We ran r2SCAN+U shifted to the HSE06 gap on Na3Co5O10 (Cm) and found that its static index of refraction (electronic only) is 2.34, its ε∞ is 5.49, its refractive index n (λ = 589 nm) is 2.56, its optical birefringence (λ → ∞) is 0.418, its optical birefringence at 589 nm is 0.561 and its absorption threshold for vertical transitions at α = 1 μm⁻¹ is 2.71 eV. When RbLuGeSe3 (P21/m) is calculated with r2SCAN+rVV10 shifted to the HSE06 gap, the static index of refraction (electronic only) is 2.62, the ε∞ is 6.88, the refractive index n (λ = 589 nm) is 3.19, the optical birefringence (λ → ∞) is 0.512, the optical birefringence at 589 nm is 1.607 and the absorption threshold for vertical transitions at α = 1 μm⁻¹ is 1.68 eV. We ran r2SCAN shifted to the HSE06 gap on AgInGe2O6 (C2/c) and found that its static index of refraction (electronic only) is 1.91, its ε∞ is 3.67, its refractive index n (λ = 589 nm) is 1.98, its optical birefringence (λ → ∞) is 0.063, its optical birefringence at 589 nm is 0.068 and its absorption threshold for vertical transitions at α = 1 μm⁻¹ is 2.68 eV. We ran r2SCAN+U+rVV10 shifted to the HSE06 gap on MgMn5Br12 (C2/m) and found that its static index of refraction (electronic only) is 1.93, its ε∞ is 3.72, its refractive index n (λ = 589 nm) is 1.97, its optical birefringence (λ → ∞) is 0.041, its optical birefringence at 589 nm is 0.046 and its constringence is 31.